Simulation summary

1. tetragonal La2Pd4Zn3In (space group P-4m2, tetragonal), neutral La_Pd defect (site 2 of 3), 30-atom supercell, referenced to the pure elements: PET-OMAD-S (machine-learned potential) (remark: doubtful: it relaxed to a cell whose proportions differ from the given one's by over 8%) E_form 1.11 eV
2. MoAl5 (space group P6322), Mn substituting for Mo, 1 in 6: MACE-MPA-0 (machine-learned potential) substitution energy E_sub 0.84 eV
3. TaNb7N5 (space group Amm2), neutral H interstitial, 26-atom cell, from the pure elements: r2SCAN+SOC (remark: doubtful: it includes the strain energy of another functional's geometry) E_form -0.24 eV
4. trigonal Co5Pd (space group P-3m1, trigonal): DFT (PBEsol) lowest ω_opt(Γ) (< 0 if imaginary) 72.68 cm⁻¹
5. monoclinic YScFe2CGe2 (space group Cm, monoclinic), (010) surface plane, film thickness 3.9 Å: DFT (PBEsol) surface energy σ 2.07 J m-2
6. rhombohedral cadmium sulfide (space group R3m, rhombohedral), (11-20) surface plane, film thickness 4.1 Å: r2SCAN+D3(BJ) surface energy σ 0.50 J m-2
7. BaIrP (space group P213), B substituting for P, 1 in 8: DFT (r2SCAN) substitution energy E_sub 2.93 eV
8. tetragonal HfGe2BiO8 (space group I-4m2, tetragonal), (100) surface plane, film thickness 6.8 Å: DFT (LDA) (remark: doubtful: it includes the strain energy of another functional's geometry) surface energy σ 0.92 J m-2
9. triclinic MnHgC4N4Se4 (space group P1, triclinic), P_Se defect, substitution level 1/8: LC-ωPBE largest local spin magnetic moment μ_spin 4.207 μB
10. anhydrous phase B-type Mg14Ge5O24, neutral V_Mg defect (site 6 of 6), supercell of 86 atoms: DFT (r2SCAN) total magnetization of the cell 2 μB, largest local spin magnetic moment μ_spin 0.564 μB
11. monoclinic CdGa5Al5O16 (space group Cm, monoclinic), Sn_Ga defect (site 3 of 4), substitution level 1/5: BEEF-vdW (remark: doubtful: it includes the strain energy of another functional's geometry) substitution energy E_sub 2.47 eV
12. tetragonal YRhAu2 (space group I4/mmm, tetragonal), (100) surface plane, film thickness 6.0 Å: DFT (r2SCAN) surface energy σ 1.70 J m-2
13. orthorhombic ordered Hf0.25Ti0.75O2 (space group Immm, orthorhombic), F_O defect (site 2 of 3), substitution level 1/32: DFT (r2SCAN) total magnetization of the cell 1 μB, largest local spin magnetic moment μ_spin 0.120 μB
14. monoclinic Ga8Al3 (space group C2/m, monoclinic), (100) surface plane, film thickness 4.3 Å: DFT (r2SCAN) (remark: doubtful) density of electronic states g(E) within roughly 0.2 eV on either side of the Fermi level 0.446 states/eV per atom
15. ZrTi2NbN4 (space group P4mm): r2SCAN+rVV10 density of electronic states g(E) within roughly 0.4 eV on either side of the Fermi level 0.417 states/eV per atom
16. tetragonal Au6Si (space group P4/mmm, tetragonal), neutral V_Si defect, 28-atom simulation cell, Si-rich chemical potentials: TM (remark: doubtful: it includes the strain energy of another functional's geometry) E_form 1.13 eV